DFT results

## VGaLi2O4 in #82
HSEsol results
bulk modulus B: 95 GPa

## Ga3Os in #136, under biaxial strain of +2.4% in the (001) plane
SCAN results
computed bandgap energy: 0.78 eV

## roquesite (InCuS2), under 3 GPa pressure
PBEsol0 results
computed bandgap energy: 1.87 eV
experiment: InCuS2 (chalcopyrite, I-42d) at ambient pressure: band gap 1.53 eV

## LaHS2 in #11, uniaxially strained by -1% along [100]
HSE06 results
lowest optical phonon frequency at Γ (imaginary shown as negative): 69.51 cm⁻¹

## RbP3 in I4/mcm
PBEsol results
computed bandgap energy: 0.95 eV

## RuTi2Zr2 in #166
HSE06 results
computed bandgap energy: 0.00 eV

## Rh2Ru4MoTa in #123
PET-OMat-S (machine-learned potential) results
remark: without LO-TO splitting
highest-frequency Γ mode without LO–TO splitting: 217 cm⁻¹

## K4NaCsI6 in #12
PBEsol results
ρ: 3.433 g/cm³
mean distance to the closest neighbouring atom: 3.451 Å
lattice constant a: 25.71 Å
cell length b: 4.954 Å
cell length c: 8.651 Å
lattice parameter β (conventional cell): 109.5 °